Simulation summary

a-Al₂O₃ slab with 7.2 surface OH per nm², reaction MoF6 → MoF5* + F* at a full inhibitor layer of butylphosphonic acid (bound by BuPO3H2 + OH* → PC4H10O3* + H2O; 5.4 per nm²), cell footprint 1.11 nm², gas pressure set to 10 Pa
functional: transition-state theory on HSE06-D3(BJ)//r2SCAN+rVV10
remark: not checked against measurements; from a constrained structure, not a true saddle; one patch of a glass that a learned potential made; the reference layer relaxed to a lower form; the slab has a lower form; with estimated vibrations
decadic logarithm of the rate coefficient in s⁻¹ for reaction out of the adsorbed state at 400 °C: -34.6

amorphous MoO₃ slab with a surface OH density of 4.1 per nm², modeling the native oxide on molybdenum, reaction Ru(dmbd)(CO)3 → C9H9O3Ru* + H* (by C-H scission; Ru(dmbd)(CO)3 = tricarbonyl(2,3-dimethylbutadiene)ruthenium), cell footprint 1.46 nm², gas pressure set to 10 Pa
functional: transition-state theory on optB88-vdW//r2SCAN+rVV10
remark: r2SCAN+rVV10 missed its lab check on sticking probabilities; an electron probably moves on adsorption; from a constrained structure, not a true saddle; one patch of a glass that a learned potential made; with estimated vibrations
decadic logarithm of the rate coefficient in s⁻¹ for reaction out of the adsorbed state at 250 °C: 0.7

O-covered TiN(111) (1 ML O in the sites the next N layer would occupy), 1/3 of the O carrying H, reaction O-H* + RuO4 → O* and (RuO4·H)*, cell footprint 0.93 nm², gas pressure set to 10 Pa
functional: transition-state theory on rev-vdW-DF2//r2SCAN+rVV10
remark: this method missed its lab check on sticking probabilities; includes a rearrangement of the surface
decadic logarithm of the rate coefficient in s⁻¹ for reaction out of the adsorbed state at 250 °C: 12.6

a-TiO₂ slab with 4.1 surface OH per nm², reaction Ru(tmm)(CO)3 → Ru(tmm)(CO)2* + CO (Ru(tmm)(CO)3 = tricarbonyl(trimethylenemethane)ruthenium) at a full inhibitor layer of butylphosphonic acid (bound by BuPO3H2 + OH* → PC4H10O3* + H2O; 3.4 per nm²), cell footprint 1.46 nm², gas pressure set to 10 Pa
functional: transition-state theory on rev-vdW-DF2//r2SCAN+rVV10
remark: not checked against measurements; one patch of a glass that a learned potential made; with estimated vibrations
decadic logarithm of the rate coefficient in s⁻¹ for reaction out of the adsorbed state at 250 °C: -10.5

Ru(0001) precovered with one monolayer of H in threefold fcc hollows, reaction BuSH → SH* + C4H9* (BuSH = butanethiol), cell footprint 1.01 nm², gas pressure set to 10 Pa
functional: transition-state theory on optB88-vdW//r2SCAN+rVV10
remark: r2SCAN+rVV10 missed its lab check on sticking probabilities; with estimated vibrations
decadic logarithm of the rate coefficient in s⁻¹ for reaction out of the adsorbed state at 250 °C: -3.7

a-HfO₂ slab with 6.7 surface OH per nm², reaction HfCl4 → HfCl3* + Cl* at a full inhibitor layer of 2,2,6,6-tetramethyl-3,5-heptanedione (enol) (bound by Hthd + OH* → C11H19O2* + H2O; 1.7 per nm²), cell footprint 1.19 nm², gas pressure set to 10 Pa
functional: transition-state theory on rev-vdW-DF2//r2SCAN+rVV10
remark: not checked against measurements; from a constrained structure, not a true saddle; one patch of a glass that a learned potential made; the top may be a constrained point on the way into the layer; with estimated vibrations
decadic logarithm of the rate coefficient in s⁻¹ for reaction out of the adsorbed state at 250 °C: -2.0

a-SiO₂ slab with 4.1 surface OH per nm², reaction O-H* + Hf(MeCp)2Me2 → O-Hf(MeCp)2Me* + CH4 (Hf(MeCp)2Me2 = dimethylbis(methylcyclopentadienyl)hafnium) at a full inhibitor layer of acetic acid (bound by AcOH + OH* → C2H3O2* + H2O; 3.4 per nm²), cell footprint 1.45 nm², gas pressure set to 10 Pa
functional: transition-state theory on optB88-vdW//r2SCAN+rVV10
remark: not checked against measurements; one patch of a glass that a learned potential made; the slab has a lower form; with estimated vibrations
decadic logarithm of the rate coefficient in s⁻¹ for reaction out of the adsorbed state at 250 °C: -2.6

w-CoO(0001) with a bridging OH density of 5.7 × 10¹⁴ cm⁻² (Co native oxide model), reaction MoCl5 → MoCl5* (between the inhibitors) at a full inhibitor layer of acetic acid (bound by AcOH + OH* → C2H3O2* + H2O; 5.7 per nm²), less one molecule per cell,, cell footprint 1.40 nm², gas pressure set to 10 Pa
functional: transition-state theory on optB88-vdW//r2SCAN+rVV10
remark: not checked against measurements; from a constrained structure, not a true saddle; its electronic state is in doubt; the top may be a constrained point on the way into the layer; this method nearly closes the oxide's gap; with estimated vibrations
decadic logarithm of the rate coefficient in s⁻¹ for reaction out of the adsorbed state at 400 °C: 9.6

amorphous Si2N2O with 1.7 NH2, 3.4 OH and 3.4 NH per nm², reaction O-H* + Ge2H6 → O-GeH3* + GeH4, 1.18 nm² cell, gas at 10 Pa
functional: transition-state theory on HSE06-D3(BJ)//r2SCAN+rVV10
remark: r2SCAN+rVV10 missed its lab check on sticking probabilities; a lower path may exist; its edge-sharing tetrahedra may be unusually reactive; one patch of a glass that a learned potential made; the saddle may be that of another motion; the slab has a lower form; with estimated vibrations
decadic logarithm of the rate coefficient in s⁻¹ for reaction out of the adsorbed state at 250 °C: -5.2

bare W(110), reaction [C9H15N2]* + Hf(NMe2)4 → NMe2* + [C9H15N2]Hf(NMe2)3* (Hf(NMe2)4 = tetrakis(dimethylamido)hafnium) at a full inhibitor layer of 1,3-diisopropylimidazol-2-ylidene (bound by IiPr → C9H15N2* + ½ H2; 1.3 per nm²), 1.48 nm² cell, gas at 10 Pa
functional: transition-state theory on rev-vdW-DF2//r2SCAN+rVV10
remark: not checked against measurements; from a constrained structure, not a true saddle; with estimated vibrations
decadic logarithm of the rate coefficient in s⁻¹ for reaction out of the adsorbed state at 250 °C: -21.1

NH₂/NH-terminated amorphous Si₃N₄ (4.3 NH₂/nm², 4.3 NH/nm²), reaction N-H* + ZrCp(NMe2)3 → N-Zr(NMe2)3* + CpH (ZrCp(NMe2)3 = (cyclopentadienyl)tris(dimethylamido)zirconium), cell footprint 1.16 nm², gas pressure set to 10 Pa
functional: transition-state theory on optB88-vdW//r2SCAN+rVV10
remark: r2SCAN+rVV10 missed its lab check on sticking probabilities; its edge-sharing tetrahedra may be unusually reactive; one patch of a glass that a learned potential made; the slab has a lower form; with estimated vibrations
decadic logarithm of the rate coefficient in s⁻¹ for reaction out of the adsorbed state at 250 °C: -2.2

Si(100)-(2×1), with one NH2 and one H on each dimer, and every NH2 on the same side of the row, reaction Si-H* + aniline → Si-NHPh* + H2, 1.18 nm² cell, gas at 10 Pa
functional: transition-state theory on rev-vdW-DF2//r2SCAN+rVV10
remark: this method missed its lab check on sticking probabilities; with estimated vibrations
decadic logarithm of the rate coefficient in s⁻¹ for reaction out of the adsorbed state at 250 °C: -5.8

Cu₂O(100) with 5.6 bridging OH per 100 Å² (model for the native oxide on copper), reaction Hf(OtBu)4 → Hf(OtBu)3* + OtBu* (with further changes of bonds; Hf(OtBu)4 = tetrakis(tert-butoxo)hafnium), cell footprint 1.43 nm², gas pressure set to 10 Pa
functional: transition-state theory on rev-vdW-DF2//r2SCAN+rVV10
remark: this method missed its lab check on sticking probabilities; crowded by its periodic images; includes a rearrangement of the surface; with estimated vibrations
decadic logarithm of the rate coefficient in s⁻¹ for reaction out of the adsorbed state at 250 °C: 7.2

amorphous WO₃, OH coverage 4.1 nm⁻² (native WOx model), reaction Ru(tmm)(CO)3 → Ru(tmm)(CO)2* + CO (Ru(tmm)(CO)3 = tricarbonyl(trimethylenemethane)ruthenium) at a full inhibitor layer of trimethoxy(propyl)silane (bound by Si(nPr)(OMe)3 + H* → SiC5H13O2* + CH4O; 2.0 per nm²), less one molecule per cell,, cell footprint 1.46 nm², gas pressure set to 10 Pa
functional: transition-state theory on rev-vdW-DF2//r2SCAN+rVV10
remark: not checked against measurements; from a constrained structure, not a true saddle; one patch of a glass that a learned potential made; with estimated vibrations
decadic logarithm of the rate coefficient in s⁻¹ for reaction out of the adsorbed state at 250 °C: -8.2

hydroxylated monoclinic ZrO₂(-111) with 4.5 bridging OH nm⁻², reaction O-H* + Ru(chd)(CO)3 → O-Ru(CO)3(chd·H)* (Ru(chd)(CO)3 = tricarbonyl(1,3-cyclohexadiene)ruthenium), cell footprint 1.33 nm², gas pressure set to 10 Pa
functional: transition-state theory on ωB97M-V//r2SCAN+rVV10
remark: r2SCAN+rVV10 missed its lab check on sticking probabilities; a lower path may exist; with estimated vibrations
decadic logarithm of the rate coefficient in s⁻¹ for reaction out of the adsorbed state at 250 °C: -9.6

bare Mo(110), reaction MoO2Br2 → MoO2Br* + Br* at a full inhibitor layer of acetylacetone (enol) (bound by Hacac → C5H7O2* + ½ H2; 3.3 per nm²), 1.54 nm² cell, gas at 10 Pa
functional: transition-state theory on rev-vdW-DF2//r2SCAN+rVV10
remark: not checked against measurements; from a constrained structure, not a true saddle; the adsorbed precursor is ionized, so this holds only at about one per cell; the inhibitors move aside, over an unknown barrier; the top may be a constrained point on the way into the layer; with estimated vibrations
decadic logarithm of the rate coefficient in s⁻¹ for reaction out of the adsorbed state at 400 °C: -5.0

Si0.5Ge0.5(100)-(2×1), with one H on each dimer atom, reaction Si-H* + Si2H6 → Si-SiH2(SiH3)* + H2, 1.22 nm² cell, gas at 10 Pa
functional: transition-state theory on ωB97M-V//r2SCAN+rVV10
remark: r2SCAN+rVV10 missed its lab check on sticking probabilities; one random arrangement of the alloy; other bonds change too; with estimated vibrations
decadic logarithm of the rate coefficient in s⁻¹ for reaction out of the adsorbed state at 250 °C: -11.9

Cu (111), bare, reaction AlMe3 → AlMe2* + Me* (AlMe3 = trimethylaluminium), cell footprint 0.88 nm², gas pressure set to 10 Pa
functional: transition-state theory on optB88-vdW//r2SCAN+rVV10
remark: r2SCAN+rVV10 missed its lab check on sticking probabilities; a lower path may exist
decadic logarithm of the rate coefficient in s⁻¹ for reaction out of the adsorbed state at 250 °C: 10.7

Co (0001), bare, reaction Hf(NMe2)4 → Hf(NMe2)3* + NMe2* (Hf(NMe2)4 = tetrakis(dimethylamido)hafnium) at a full inhibitor layer of 3-hexyne (bound by hexyne → C6H9* + ½ H2; 3.4 per nm²), cell footprint 1.47 nm², gas pressure set to 10 Pa
functional: transition-state theory on optB88-vdW//r2SCAN+rVV10
remark: not checked against measurements; from a constrained structure, not a true saddle; with estimated vibrations
decadic logarithm of the rate coefficient in s⁻¹ for reaction out of the adsorbed state at 250 °C: -25.2

disordered RuO₂ layer on Ru(0001), with 3.8 OH per nm² (a model of ruthenium's native oxide), reaction SiMe2(NMe2)2 → SiMe2(NMe2)* + NMe2* (SiMe2(NMe2)2 = bis(dimethylamino)dimethylsilane), cell footprint 1.57 nm², gas pressure set to 10 Pa
functional: transition-state theory on optB88-vdW//r2SCAN+rVV10
remark: r2SCAN+rVV10 missed its lab check on sticking probabilities; includes a change of the surface's moments; includes a rearrangement of the surface; its electronic state is in doubt; one patch of a glass that a learned potential made; with estimated vibrations
decadic logarithm of the rate coefficient in s⁻¹ for reaction out of the adsorbed state at 250 °C: 2.4